Simulation summary

WC gives Ir1 Si1 Ta1 (F$\bar{4}$3m, no. 216) (-4.5% uniaxial strain along [111], other dimensions held) a theoretical min. direct gap of 1.144 eV.
r2SCAN-L gives HfAg2In (Fm-3m) a formation energy from the elements of 0.01 eV/atom.
DFT (LDA) predicts that Ca3STe2 (P-3m1) has a theoretical E$_{gap}$ of 1.35 eV.
r2SCAN+D3(BJ) gives Bi2 S1 Se1 Te1 (P2$_1$/m, no. 11) (remark: without LO-TO splitting) a highest Γ-point phonon frequency of 236 cm^-1.
DFT (LDA) predicts that In1 Lu1 O8 Ta2 (Cm, no. 8) has a theoretical E$_{gap}$ of 3.82 eV.
DFT (LDA) predicts that S2 Zr1 (Fd$\bar{3}$m, no. 227) has a volume of 22.0 Å³ per atom.
BEEF-vdW gives Al2 Ba1 Ca1 Hg2 (P$\bar{3}$m1, no. 164) a formation energy from the elements of -0.27 eV/atom.
DFT (LDA) predicts that Al1 As3 N1 Sb3 (Cm, no. 8) has a lowest ω$_{opt}$(Γ) (< 0 if imaginary) of 27.05 cm^-1.
DFT-HSE06 predicts that Ba2Y2Ag2SeS5 (Cm) (on the lattice of Ba2La2Ag2SeS5) has a theoretical E$_{gap}$ of 2.18 eV.
DFT-HSE06 predicts that K2NiF4-type Rb$_2$MgF$_4$ (I4/mmm, no. 139) (+3% uniaxial strain along [100]) has a lattice parameter c of 13.80 Å, a ρ of 3.832 g/cm3, a nearest-neighbor distance averaged over all atoms of 2.261 Å, a smallest first-neighbour distance of magnesium of 1.986 Å, a maximum distance from Mg to its first-shell neighbors of 2.103 Å and an average Poisson strain of -0.757 %. Measurements on unstrained Rb2MgF4 (K2NiF4 type, I4/mmm) find a = 4.055, c = 13.79 Å.
PBEsol+DMFT gives Cu3 Mg1 Ti2 (P4/mmm, no. 123) a maximum PM-phase persistent d-shell moment of 0.495 μ_B, a max. instantaneous d moment of 1.734 μ_B and a quasiparticle mass renormalisation of 1.434.
mBEEF predicts that B4 Y1 Zr1 (P6/mmm, no. 191) has a volume of 11.0 Å³ per atom.
DFT-PBEsol predicts that Cs1 Li1 Te2 Zn1 (I$\bar{4}$m2, no. 119) has an elastic stiffness c13 of 13.90 GPa, an elastic stiffness c33 of 32.72 GPa, an elastic stiffness c44 of 14.95 GPa, a Poisson's ratio ν$_H$ in the Hill approximation of 0.233, an aggregate compressional wave velocity V$_P$ of 2.896 km s⁻¹ and a polycrystalline transverse sound velocity of 1.709 km s⁻¹.
DFT-HSE06 predicts that NaYSeTe (R3m) has a formation energy from the elements of -1.73 eV/atom.
DFT (LDA) predicts that β-NiAl (+4.5% shear strain between [110] and [001]) (remark: without LO-TO splitting) has a highest Γ-point phonon frequency of 343 cm^-1.
OFR2 gives Be4 Cd1 Se6 Zn1 (P1, no. 1) a formation energy from the elements of -0.79 eV/atom.
DFT-r2SCAN gives Na5LiO6 (Cm) a formation energy from the elements of -1.20 eV/atom.
DFT-PBEsol predicts that B2 Ba3 O12 Ti3 (P$\bar{6}$2m, no. 189) (+1.6% biaxial strain in the (0001) plane) has a static ε$_r$ of 150.7.
PBEsol+DMFT gives Fe2Ga3 (P-3m1) a maximum PM-phase persistent d-shell moment of 1.355 μ_B, a max. instantaneous d moment of 2.093 μ_B and a quasiparticle mass renormalisation of 3.248.
DFT-r2SCAN gives 2H-YCuO2 (P63/mmc) (+0.8% uniaxial strain along [0001]) a lowest ω$_{opt}$(Γ) (< 0 if imaginary) of 41.25 cm^-1, an ε$_∞$ (isotropic average) of 4.627, an orientationally averaged refractive index in the long-wavelength limit of 2.151 and an extraordinary minus ordinary refractive index of -0.149.
SevenNet-l3i5 (machine-learned potential) predicts that La1 Pt2 Ti1 Zn1 (I$\bar{4}$m2, no. 119) (+2.25% biaxial strain in the (100) plane) has a strain-induced change in total energy of 4.285 meV atom⁻¹ and an average of the two in-plane principal stresses (tension taken as positive) of 1.524 GPa.
DFT-PBEsol gives La2PdCuAl4 (Amm2) a ρ(300 K) of 36.6 μΩ·cm.
DFT-PBEsol predicts that Sc4TiC4 (I4/m) has a ρ(300 K) of 55.6 μΩ·cm.
TPSS predicts that CaMgSi (F-43m) has a formation energy from the elements of -0.36 eV/atom.